compound, space group, system, theory, electron affinity (EA) [eV]
Cs2In2As2O, C2/m, "(0 1 0) surface plane, 10.8 Å slab", r²SCAN+rVV10+SOC, 2.8